Calculations on the reaction O-H* + SiMe3(NEt2) → O-SiMe3* + HNEt2 (first ligand exchange) on hydroxylated α-Al2O3(0001) with 15.3 bridging OH/nm² (surface cell area 1.37 nm²) with r²SCAN+rVV10 (remark: this method missed its lab check on barriers) yield an activation energy with respect to the adsorbed reactant of 2.14 eV, a transition state energy with respect to the isolated reactants of 1.34 eV, a reverse barrier height with respect to the products in their adsorbed state of 2.38 eV and a max(Ej − Ei) over all states i and later states j of the reaction path, including the desorbed state of 2.14 eV. With HSE06-D3(BJ)//r²SCAN+rVV10 with a ωB97M-V cluster correction, we obtain for the etch step (*N)ZrF3 + H2O(g) → *NH + ZrF3(OH)(g) (H2O breaking the last Zr-N back bond; once the site has reacted with 2 HF; Zr in place of the reacting Si atom; the site also has a dative bond to *NH2) on β-Si3N4(0001) with a mixed termination of 6.0 NH2 nm⁻² and 6.0 NH nm⁻² (1.50 nm² supercell) (remark: r2SCAN+rVV10 missed its lab check on barriers) a reaction barrier measured from the adsorbed initial state of 0.73 eV, a barrier height relative to the separated reactants of 0.22 eV, an energy barrier for the back reaction from the adsorbed product complex of 1.11 eV and a max(E_later − E_earlier) over all pairs of states on the reaction pathway, desorption included of 1.90 eV. With RPBE//r²SCAN+rVV10, we obtain for the etch step (*Ge)2(*GeF)GeF → (*Ge)2GeF2 + *Ge (F moving from its neighbour; once the site has reacted with 1 F2) on clean Ge(100) surface in the p(2×2) buckled-dimer reconstruction (surface unit cell of 1.28 nm²) (remark: r2SCAN+rVV10 missed its lab check on barriers) a reaction barrier of 1.34 eV and a barrier height for the reverse reaction of 0.19 eV. With ωB97M-V//r²SCAN+rVV10, we obtain for the reaction H* + H* → H2(g) (recombinative desorption) at neighbouring atoms of two dimers in one row (Si-H and Si-H) on H-covered Si(001)-2×1, with one Ge atom in the nearest like top site that isn't bonded to the site (2.36 nm² cell) (remark: r2SCAN+rVV10 missed its lab check on barriers) an energy barrier of 2.84 eV, a reverse barrier height with respect to the products in their adsorbed state of 0.18 eV and a max(Ej − Ei) over all states i and later states j of the reaction path, including the desorbed state of 2.84 eV. With HSE06-D3(BJ)//r²SCAN+rVV10, we obtain for the reaction MoOF4 → MoOF3* + F* on amorphous TiO2 with 4.1 OH/nm² (1.46 nm² surface unit cell) (remark: r2SCAN+rVV10 missed its lab check on barriers; a lower path may exist; one patch of a glass that a learned potential made) an energy barrier with respect to the adsorbed state of 0.60 eV and a TS energy relative to separated reactants of -0.78 eV. With rev-vdW-DF2//r²SCAN+rVV10, we obtain for the etch step F2(g) → F (on a further Si and a further Si) + F (on the site's neighbour Si), with the surface's Si-Si parted (the first reaction of F2 near the Si-Si dimer bond of (*O)2(*SiF)SiF; O inserted in two of its back bonds) on Si(100)-(2×1), with one F on each dimer atom (1.18 nm² cell) (remark: r2SCAN+rVV10 missed its lab check on barriers; another bond may react more easily) a reaction barrier measured from the adsorbed initial state of 0.02 eV, a barrier height relative to the separated reactants of -0.08 eV, a backward barrier of 6.25 eV and an overall activation energy (maximum energy increase from any state to any subsequent state) of 0.02 eV. Calculations on the etch step HF(g) → F (on 1 Al) + H (on 1 N) (HF splitting its H-F bond, starting over Al and N) on unpassivated AlN(10-10) surface (0.93 nm² supercell) with r²SCAN+rVV10 (remark: not checked against measurements; no saddle was found) yield an energy barrier measured from the path's initial state of 0.00 eV. Calculations on the reaction O-SiMe3* + ZnEt2 → O-ZnEt* + SiMe3Et (inhibitor's displacement; following O-H* + SiMe3(NMe2) → O-SiMe3* + HNMe2; the grafted Si is bonded to one O of the surface) on α-cristobalite SiO2(101) with 4.9 single silanols per nm² (1.63 nm² cell) with HSE06-D3(BJ)//r²SCAN+rVV10 (remark: not checked against measurements) yield an activation energy with respect to the adsorbed reactant of 2.05 eV, a transition state energy with respect to the isolated reactants of 1.30 eV, a reverse barrier height with respect to the products in their adsorbed state of 1.78 eV and a max(Ej − Ei) over all states i and later states j of the reaction path, including the desorbed state of 2.05 eV. Calculations on the reaction O-H* + InEt3 → O-InEt2* + C2H6 (first ligand exchange) on β-Ga2O3(010), hydroxylated, terminal OH 5.8 nm⁻², bridging OH 5.8 nm⁻² (surface cell area 1.37 nm²) with rev-vdW-DF2//r²SCAN+rVV10 (remark: r2SCAN+rVV10 missed its lab check on barriers) yield an activation energy with respect to the adsorbed reactant of 0.53 eV, a transition state energy with respect to the isolated reactants of -0.52 eV, a reverse barrier height with respect to the products in their adsorbed state of 1.50 eV and a max(Ej − Ei) over all states i and later states j of the reaction path, including the desorbed state of 0.53 eV. With HSE06-D3(BJ)//r²SCAN+rVV10, we obtain for the reaction O-H* + MoCl5 → O-MoCl4* + HCl at a full inhibitor layer of 3-hexyne (bound by hexyne + H* → C6H11*; 2.5 per nm²) on amorphous HfO2 with 6.7 OH/nm² (1.19 nm² surface unit cell) (remark: not checked against measurements; an unconfirmed saddle; one patch of a glass that a learned potential made; the adsorbed precursor is ionized, so this holds only at about one per cell) an energy barrier with respect to the adsorbed state of 1.02 eV. Calculations on the reaction CF3C2H4SH → C3H4F3S* + H* (by S-H scission) on clean Cu(111) surface (0.88 nm² surface unit cell) with optB88-vdW//r²SCAN+rVV10 (remark: r2SCAN+rVV10 missed its lab check on barriers) yield an energy barrier with respect to the adsorbed state of 0.52 eV and a TS energy relative to separated reactants of -0.31 eV. With optB88-vdW//r²SCAN+rVV10, we obtain for the reaction thiophene → C4H3S* + H* (by C-H scission, on the surface's metal atoms) on TiN (100), bare (1.16 nm² surface unit cell) (remark: r2SCAN+rVV10 missed its lab check on barriers) an energy barrier with respect to the adsorbed state of 1.72 eV and a TS energy relative to separated reactants of 0.66 eV.